Simulation summary

* a free-standing (001) film of 6 cation layers cut from polar orthorhombic (Pca21) HfO2, polar axis c, with 1 × (Cl⁻ added on the positive face and H⁺ added on the negative face) per 26 Å² cell: r2SCAN+rVV10 (remark: not checked against measurements; sensitive to the arrangement of H) vacuum level step across the film (positive-polarization side minus negative-polarization side) 0.38 eV
* wurtzite GaN in P63mc, vacancy-B pair (V_Ga–B_Ga), charge -1, spin 1, about C1 symmetry, nucleus: Ga with 4 N at 1.93 to 2.00 Å, 2.0 Å from the atom with the most spin: DFT-HSE06 CQ(⁶⁹Ga) 16.2 MHz, EFG asymmetry parameter η 0.72, spin-up minus spin-down electron count in the atom's Voronoi cell -0.005 electrons, net s-electron spin within the atom's projector augmented-wave sphere -0.005 electrons, local p-channel spin population (PAW-sphere projection) -0.011 electrons, d-projected spin magnetization within the atom's PAW sphere 0.008 electrons
* Rh-site vacancy at the Al/Rh-terminated surface of the CsCl-type RhAl(211) slab, ideal cut: PBEsol + transition-state theory with r2SCAN vibrations (remark: the same calculation in r2SCAN missed its lab check on pure metals' adatoms; this ideal face wouldn't be stable in equilibrium) log10 of the single-defect diffusivity in the [01-1] direction in cm² s⁻¹ at 300 °C -23.4
* m-phase ZrO2 (P21/c) containing strontium at 3.12% and molybdenum at 3.12% of all cations, stress-free, one quasi-random Zr30SrMoO64 cell: r2SCAN+rVV10 β angle 98.9 deg, volume per cation 35.13 Å³